DFT results

According to r2SCAN, orthorhombic Pd₂NiNb (Pmmn) has a niobium electric field gradient (V_zz) of 4.66 ×10²¹ V/m², a niobium electric field gradient (EFG) asymmetry parameter of 0.27, a Nb quadrupolar coupling magnitude of 36.0 MHz, a maximum niobium nuclear quadrupole resonance (NQR) frequency of 5.97 MHz, a nickel electric field gradient (V_zz) of 5.45 ×10²¹ V/m² and a nickel electric field gradient (EFG) asymmetry parameter of 0.55.
At the r2SCAN level, Sr5Si2N6 (C2/m) shows a DOS effective mass m_d* of the conduction band of 0.46 mₑ, an electron effective density of states (Nc) at 300 K of 7.8e+18 per cm³, an energy separation to the next conduction band of 0.56 eV, a m_h* of 2.2 mₑ, a hole density-of-states effective mass of 3.3 mₑ and an effective DOS N_v (T = 300 K) of 1.5e+20 per cm³.
At the r2SCAN level, Y5P4S (I4/m) shows an average volume of yttrium atoms by Bader partitioning of 15.0 Å3, an average volume of phosphorus atoms by Bader partitioning of 30.6 Å3 and an average volume of sulfur atoms by Bader partitioning of 28.0 Å3.
At the r2SCAN+U+rVV10 level, Mn3SBr7 (P3) shows a minimum Mn–S interatomic distance of 2.39 Å and a minimum Mn–Br interatomic distance of 2.46 Å.